1. Ga<sub>3</sub>AlSbPAs<sub>2</sub> in Pm: optB88-vdW mixing energy relative to Ga<sub>3</sub>AlP<sub>2</sub>As<sub>2</sub> and Ga<sub>3</sub>AlSb<sub>2</sub>As<sub>2</sub> in the Pm structure 14.15 meV/atom